Crystal  Space group  Case  Method  Remark  ZFS parameter D (spin-spin only) [MHz]  Unsigned ZFS E value (electron spin dipolar term only) [MHz]
beta-silicon carbide  -  native Si interstitial (Siᵢ), 3C polytype, charge +2, spin 1, about C3v symmetry  PBEsol on HSE06 geometries  such values missed their lab check; the ground state is unsure; the cell is far too small for this state; not corrected for spin contamination; values under 150 MHz may be the supercell's  3  0.00
monoclinic HfO2  P21/c  C on O's site next to Mg on Hf's site, charge 0, spin 1, on the O site with 3 Hf at a mean 2.08 Å, about C1 symmetry  HSE06 hybrid DFT  such values missed their lab check; the ground state is unsure; not corrected for spin contamination  17266  158